Calculated properties

With DFT (PBE), we obtain for BaMg2Pb2 [P4/nmm] (+0.75% biaxial strain in the (001) plane) (remark: doubtful) an electronic density of states near the Fermi level (within about 0.2 eV) of 0.259 states/eV per atom.
Calculations on B2 CoAl [Pm-3m] with rev-vdW-DF2 yield an electronic density of states near the Fermi level (within about 0.2 eV) of 0.436 states/eV per atom, a Fermi velocity averaged over the Fermi surface of 3.148 10⁵ m/s, an arithmetic mean of the Voigt and Reuss shear moduli of 112.7 GPa, a polycrystalline Young's modulus (Hill) of 281.3 GPa, a C11 of 290.2 GPa and a C12 of 133.9 GPa. When it is measured, the Young's modulus is 294 GPa (B2).
With r2SCAN meta-GGA, we obtain for A15 AuZr3 (biaxially strained by +2% in the (110) plane) an electronic density of states near the Fermi level (within about 0.2 eV) of 0.961 states/eV per atom.
Calculations on ordered Sn0.375Si0.125Ge0.5 [P-43m] (biaxially strained by +1.6% in the (001) plane) with DFT (PBE) yield an electronic density of states near the Fermi level (within about 0.2 eV) of 0.044 states/eV per atom, an elastic strain energy of 3.656 meV per atom and a mean biaxial stress (tension positive) of 1.355 GPa.
With DFT (PBEsol), we obtain for Cu3Au-type Cu3Pt an electronic density of states near the Fermi level (within about 0.2 eV) of 0.478 states/eV per atom and a Fermi velocity averaged over the Fermi surface of 5.061 10⁵ m/s.
Calculations on Ag4ReEr [F-43m] with DFT (PBEsol) yield an electronic density of states near the Fermi level (within about 0.2 eV) of 1.433 states/eV per atom, a spin polarization P close to the Fermi level of -70.95 % and a largest single-site spin moment (m_max) of 2.543 μB.
With optB86b-vdW, we obtain for gamma-zirconium monohydride [P42/mmc] an electronic density of states near the Fermi level (within about 0.2 eV) of 0.551 states/eV per atom and a Fermi velocity averaged over the Fermi surface of 3.527 10⁵ m/s.
With DFT (PBEsol), we obtain for body-centered cubic molybdenum an electronic density of states near the Fermi level (within about 0.2 eV) of 0.620 states/eV per atom, a Fermi velocity averaged over the Fermi surface of 8.052 10⁵ m/s, an arithmetic mean of the Voigt and Reuss shear moduli of 124.7 GPa, a polycrystalline Young's modulus (Hill) of 325.8 GPa, a C11 of 492.4 GPa and a C12 of 174.2 GPa. In the lab, it shows a shear modulus of 125 GPa (polycrystal, 293 K), a Young's modulus of 320 GPa (bcc, 293 K), a C11 of 455 GPa (single crystal) and a C12 of 176 GPa (single crystal, 293 K, ultrasonic).
Calculations on PbHf [Pm-3m] with DFT (PBEsol) yield an electronic density of states near the Fermi level (within about 0.2 eV) of 1.216 states/eV per atom.
With DFT-LDA, we obtain for AuPt3 [Cmmm] an electronic density of states near the Fermi level (within about 0.2 eV) of 1.163 states/eV per atom.
With DFT (PBEsol), we obtain for Ni2CoSi6 [Immm] (+2% [010] uniaxial strain, lateral dimensions fixed) an electronic density of states near the Fermi level (within about 0.2 eV) of 0.158 states/eV per atom, an elastic strain energy of 3.441 meV per atom and a uniaxial stress (+ tensile, − compressive) of 4.316 GPa.
With DFT (PBEsol), we obtain for sederholmite (nickel selenide) an electronic density of states near the Fermi level (within about 0.2 eV) of 0.616 states/eV per atom and a Fermi velocity averaged over the Fermi surface of 4.469 10⁵ m/s.
With DFT (PBE), we obtain for ordered Hf0.5Ti0.5Si [Pmc21] (biaxially strained by +2% in the (001) plane) an electronic density of states near the Fermi level (within about 0.2 eV) of 0.288 states/eV per atom, an elastic strain energy of 10.28 meV per atom and a mean biaxial stress (tension positive) of 5.016 GPa.
Calculations on ZnB4Pb [Pmmm] with DFT (PBEsol) yield an electronic density of states near the Fermi level (within about 0.2 eV) of 0.253 states/eV per atom.
Calculations on a nanosheet of TaSeS with DFT (PBEsol) yield an electronic density of states near the Fermi level (within about 0.2 eV) of 0.767 states/eV per atom.
With DFT (PBE), we obtain for ordered TiSi0.5Ge0.5 [Pmmm] an electronic density of states near the Fermi level (within about 0.2 eV) of 0.585 states/eV per atom.
Calculations on Zr2SnCGe2 [I-4m2] (biaxially strained by -4.5% in the (001) plane) with DFT (PBE) yield an electronic density of states near the Fermi level (within about 0.2 eV) of 0.505 states/eV per atom and a mean biaxial stress (tension positive) of -2.275 GPa.
With DFT (PBE), we obtain for MgAu3 [Cmmm] (remark: doubtful) an electronic density of states near the Fermi level (within about 0.2 eV) of 0.346 states/eV per atom and a Fermi velocity averaged over the Fermi surface of 9.420 10⁵ m/s.
With rSCAN, we obtain for Mo2NbN3 [P-3m1] an electronic density of states near the Fermi level (within about 0.2 eV) of 0.569 states/eV per atom.
Calculations on NbWMo [P3m1] (-3% biaxial strain in the (0001) plane, other dimensions held) with DFT (PBE) (remark: doubtful: the average over energy may be far from the value at the Fermi level itself, and can even change the other way) yield an electronic density of states near the Fermi level (within about 0.2 eV) of 0.470 states/eV per atom.
With DFT (PBE), we obtain for manganese(II) oxide [C2/m] an electronic density of states near the Fermi level (within about 0.2 eV) of 0.558 states/eV per atom, a spin polarization P close to the Fermi level of 8.94 % and a largest single-site spin moment (m_max) of 3.576 μB. Measurements on MnO (Fm-3m) find an ordered moment of 5 μB (for Mn, neutron diffraction).
With DFT (PBEsol), we obtain for Ru3ThSi2 [P6/mmm] an electronic density of states near the Fermi level (within about 0.2 eV) of 0.640 states/eV per atom.
Calculations on PbCdNiFe [P4mm] with DFT-LDA yield an electronic density of states near the Fermi level (within about 0.2 eV) of 0.950 states/eV per atom, a Fermi velocity averaged over the Fermi surface of 2.656 10⁵ m/s, a spin polarization P close to the Fermi level of -62.73 % and a largest single-site spin moment (m_max) of 2.729 μB.
With DFT (PBEsol), we obtain for In [Fm-3m] an electronic density of states near the Fermi level (within about 0.2 eV) of 0.461 states/eV per atom, a Fermi velocity averaged over the Fermi surface of 14.33 10⁵ m/s, an arithmetic mean of the Voigt and Reuss shear moduli of 4.19 GPa, a polycrystalline Young's modulus (Hill) of 12.18 GPa, a ΔE vs. BCC of -11.28 meV per atom and a Poisson's ratio (Hill) of 0.455. In the lab, In (A6, I4/mmm) shows a shear modulus of 3.68 GPa. In the lab, In (I4/mmm) shows a Young's modulus of 10.8 GPa (in tension) and a Poisson's ratio of 0.45 (cast).
With PBE+D3(BJ), we obtain for InAuSbCl [Pmn21] an electronic density of states near the Fermi level (within about 0.2 eV) of 0.372 states/eV per atom.
Calculations on NbTiBa2O6 [P4/mmm] (biaxially strained by +1% in the (001) plane) with r2SCAN meta-GGA yield an electronic density of states near the Fermi level (within about 0.2 eV) of 0.221 states/eV per atom.
Calculations on gamma-Nb4N3 [I4/mmm] (biaxially strained by -3.6% in the (001) plane) with DFT (PBEsol) yield an electronic density of states near the Fermi level (within about 0.2 eV) of 0.388 states/eV per atom, an elastic strain energy of 79.11 meV per atom and a mean biaxial stress (tension positive) of -32.72 GPa.
Calculations on VMg4N4 [P-43m] (biaxially strained by +1.2% in the (110) plane) with DFT (PBEsol) yield an electronic density of states near the Fermi level (within about 0.2 eV) of 0.337 states/eV per atom, a spin polarization P close to the Fermi level of 99.42 %, a largest single-site spin moment (m_max) of 0.984 μB, an elastic strain energy of 2.697 meV per atom and a mean biaxial stress (tension positive) of 3.039 GPa.
With r2SCAN meta-GGA, we obtain for NbZrC2 [P4/mmm] (cell parameters taken from TiNbC2) an electronic density of states near the Fermi level (within about 0.2 eV) of 0.269 states/eV per atom and a Fermi velocity averaged over the Fermi surface of 7.543 10⁵ m/s.
With DFT (PBEsol), we obtain for GaInPSb [P3m1] an electronic density of states near the Fermi level (within about 0.2 eV) of 0.175 states/eV per atom.
Calculations on MnP-type CrP [Pnma] (-3% biaxial strain in the (100) plane) with AM05 yield an electronic density of states near the Fermi level (within about 0.2 eV) of 0.807 states/eV per atom.
Calculations on Li2PdIn [F-43m] (at 5 GPa) with DFT (PBE) yield an electronic density of states near the Fermi level (within about 0.2 eV) of 0.359 states/eV per atom and a Fermi velocity averaged over the Fermi surface of 9.180 10⁵ m/s.